Compound	Case	Theory	Remark	Result
aminated monoclinic HfO2(001) covered with bridging NH2 (3.8 per nm²) and bridging OH (3.8 per nm²)	band of the O-H stretch of hydrogen-bonded OH bonded to two Hf (the lower in wavenumber of 2 such; one mode per cell) at the reacting site after the step N-H* + HfCl4 → N-HfCl3* + HCl, 1.1 nm² cell	r2SCAN+rVV10	such values missed their lab check in r2SCAN+rVV10; the product may have lower forms	harmonic vibrational frequency 2797 cm^-1; harmonic wavenumber ν̃ of the deuterated analogue (D instead of H) 2043 cm^-1
a-InGaZnO4 surface at a coverage of 6.9 OH/nm²	band of the O-H stretch of hydrogen-bonded OH bonded to Ga and In (one mode per cell) at the reacting site after the step O-AlCl2* + H2O → O-AlCl(OH)* + HCl (earlier: AlCl3 monomer binds at O-H and loses Cl as HCl), 1.2 nm² cell	r2SCAN+rVV10	such values missed their lab check in r2SCAN+rVV10; one small patch, and a learned potential made the glass; noisy force constants; the product may have lower forms	harmonic vibrational frequency 3247 cm^-1; harmonic wavenumber ν̃ of the deuterated analogue (D instead of H) 2369 cm^-1
α-cristobalite SiO2(101) with a single-silanol density of 4.9 nm⁻²	band of the Si-O stretch of OH bonded to Si (2 modes per cell) at the reacting site after the step Hf-O-H* + GaMe3 → Hf-O-GaMe2* + CH4 (earlier: HfCl4 binds at O-H and loses Cl as HCl, then H2O replaces the grafted group's Cl with OH, releasing HCl (three times)), 1.6 nm² cell	DFT-PBEsol	such values missed their lab check in r2SCAN+rVV10; the product may have lower forms	harmonic band position averaged over modes with intensities as weights 938 cm^-1
O/Ru(0001) at θ = 1/4 ML, hcp hollow sites, (2×2)	band of the C-H stretch of CH bonded to two C and two Ru (one mode per cell) at the reacting site after the step RuCp2 → C10H9Ru* + H* (RuCp2 dissociates at a C-H bond of a ring), 1.0 nm² cell	DFT-PBEsol	such values missed their lab check in r2SCAN+rVV10; the product may have lower forms	harmonic vibrational frequency 2946 cm^-1